DFT results

amorphous InGaZnO4, Zn atom (neighbours O at 1.90, 1.91 and 2.03 Å; H at 1.80 Å; nearest metal Ga at 3.07 Å; 1.8 Å from the defect) at an O vacancy holding one H (charge +1; as H on metal; the missing O was bonded to 1 In, 1 Ga and 1 Zn; nearest metals Zn at 1.9 Å, Ga at 2.0 Å, In at 2.2 Å, Ga at 2.6 Å and Ga at 2.9 Å) by LAK ΔSCF on r2SCAN geometries (remark: not checked against measurements; a learned potential made the glass; without the cell's charged background, about 0.2 eV higher per unit of positive charge) -> XPS chemical shift ΔE_b of the Zn 2p level relative to its mean in the defect-free film 0.22 eV